According to r2SCAN, the (101) surface of cupric oxide (CuO) (P4_2/mmc, no. 131) (7.7 Å film) has a N(E) within ~0.2 eV of EF of 0.686 states/eV per atom.
At the vdW-DF-cx level, PtPdSi2 (P21/m) shows a N(E) within ~0.2 eV of EF of 0.248 states/eV per atom.
According to LDA, Cu3Fe (P4/mmm, no. 123) has a N(E) within ~0.2 eV of EF of 0.635 states/eV per atom, an average vF of 4.279 10⁵ m/s, an electron spin polarization in an energy window around EF of -48.58 % and a largest on-site spin moment of 2.432 μB.
At the AM05 level, the (110) surface of NaBi (P4/mmm) (7.2 Å film) (remark: doubtful) shows a N(E) within ~0.2 eV of EF of 0.821 states/eV per atom.
At the LDA level, the (100) surface of D022 tantalum trialuminide (7.7 Å film) shows a N(E) within ~0.2 eV of EF of 0.528 states/eV per atom.
According to PBE, the (110) surface of CuCoAs4 (P-1, no. 2) (8.7 Å film) has a N(E) within ~0.2 eV of EF of 0.598 states/eV per atom.
According to WC, L12 SnMg3 has a N(E) within ~0.2 eV of EF of 0.403 states/eV per atom and an average vF of 9.508 10⁵ m/s.
At the r2SCAN level, Ni2ZnGa (P4/mmm) shows a N(E) within ~0.2 eV of EF of 0.512 states/eV per atom and an average vF of 5.403 10⁵ m/s.
At the AM05 level, a film, in (001) orientation, of indium monotelluride (InTe) (about 9 Å thick, with Cd for the outermost In) shows a N(E) within ~0.2 eV of EF of 0.395 states/eV per atom.
At the PBEsol level, a film, in (11-20) orientation, of titanium nitride (TiN) (about 7 Å thick, with Cr for the outermost Ti) shows a N(E) within ~0.2 eV of EF of 0.483 states/eV per atom and an electron spin polarization in an energy window around EF of 11.16 %.
According to PBE, the (10-10) surface of 211 MAX phase vanadium aluminum carbide (7.6 Å film) has a N(E) within ~0.2 eV of EF of 0.917 states/eV per atom.
At the PBEsol level, the (100) surface of SrSnP (P4/nmm) (8.6 Å film) shows a N(E) within ~0.2 eV of EF of 0.356 states/eV per atom.
At the PBE level, the (10-10) surface of ZrHf2C3 (P-3m1, no. 164) (11.4 Å film) shows a N(E) within ~0.2 eV of EF of 0.494 states/eV per atom.
At the PBE+D4 level, SrCu2N2 (P2/m) shows a N(E) within ~0.2 eV of EF of 0.690 states/eV per atom.
According to WC, the (110) surface of CuNi2Co (Pmm2, no. 25) (6.0 Å film) has a N(E) within ~0.2 eV of EF of 1.246 states/eV per atom, an electron spin polarization in an energy window around EF of -73.11 % and a largest on-site spin moment of 1.773 μB.
At the PBEsol level, the (001) surface of PdNiSi2 (P21/m) (11.7 Å film) shows a N(E) within ~0.2 eV of EF of 0.409 states/eV per atom.
At the PBE+D3(BJ) level, an ultrathin sheet of In2SbBi (P4mm, no. 99) (2 layers) (remark: doubtful) shows a N(E) within ~0.2 eV of EF of 0.255 states/eV per atom.
At the PBEsol level, the (11-20) surface of TiHfCN (R3m) (6.3 Å film) (remark: doubtful) shows a N(E) within ~0.2 eV of EF of 0.412 states/eV per atom.
According to LDA, the (001) surface of TiNbN2 (I41/amd) (8.7 Å film) has a N(E) within ~0.2 eV of EF of 0.504 states/eV per atom.
According to AM05, the (0001) surface of Bi3Na (P6_3/mmc, no. 194) (8.4 Å film) has a N(E) within ~0.2 eV of EF of 0.381 states/eV per atom.
According to PBE, SnCdCu2 (P-6m2, no. 187) has a N(E) within ~0.2 eV of EF of 0.469 states/eV per atom and an average vF of 9.458 10⁵ m/s.
According to RPBE, Ru2Ir (Immm) has a N(E) within ~0.2 eV of EF of 1.014 states/eV per atom and an average vF of 5.623 10⁵ m/s.
At the PBE level, a film, in (110) orientation, of magnesium oxide (MgO) (about 8 Å thick, with Ni for the outermost Mg) shows a N(E) within ~0.2 eV of EF of 0.372 states/eV per atom, an electron spin polarization in an energy window around EF of -6.07 % and a largest on-site spin moment of 0.446 μB.
At the PBEsol level, the (100) surface of TiNbO4 (Cmmm, no. 65) (6.6 Å film) shows a N(E) within ~0.2 eV of EF of 0.460 states/eV per atom.
At the PW91 level, L12 Ni3Pt shows a N(E) within ~0.2 eV of EF of 1.560 states/eV per atom, an electron spin polarization in an energy window around EF of -74.24 % and a largest on-site spin moment of 0.702 μB.
According to PBEsol, the (101) surface of AuAg (P4/mmm, no. 123) (14.1 Å film) has a N(E) within ~0.2 eV of EF of 0.263 states/eV per atom.
According to LDA, the (010) surface of Ti3MoN2 (Imm2) (8.3 Å film) has a N(E) within ~0.2 eV of EF of 0.905 states/eV per atom.
At the PBE level, the (11-20) surface of NbTaC2 (P-6m2, no. 187) (7.6 Å film) shows a N(E) within ~0.2 eV of EF of 0.397 states/eV per atom.
According to rev-vdW-DF2, PdZnMg2 (Fm-3m, no. 225) has a N(E) within ~0.2 eV of EF of 0.307 states/eV per atom and an average vF of 11.12 10⁵ m/s.
At the PBEsol level, the (010) surface of β-ZrSi (Cmcm) (19.8 Å film) shows a N(E) within ~0.2 eV of EF of 0.596 states/eV per atom.
According to PBEsol, the (110) surface of NbZrHfN3 (I4mm, no. 107) (8.9 Å film) has a N(E) within ~0.2 eV of EF of 0.360 states/eV per atom.
According to WC, the (001) surface of Cu2MnSn (Cmcm) (6.5 Å film) has a N(E) within ~0.2 eV of EF of 0.497 states/eV per atom and a largest on-site spin moment of 4.019 μB.